Calculated properties

crystal & case & method & remark & E_CBM - E(-/+) [eV] \\
\hline
Cl on O's site in amorphous In-Ga-Zn oxide (In:Ga:Zn = 4:2:3) & at an O site originally bonded to In at 2.10 Å, In at 2.11 Å, In at 2.18 Å & DD-PBE0 & a learned potential made the glass; not checked against measurements; one site in one model; may include the glass's own relaxation; includes a lasting rearrangement of the glass & -0.59 \\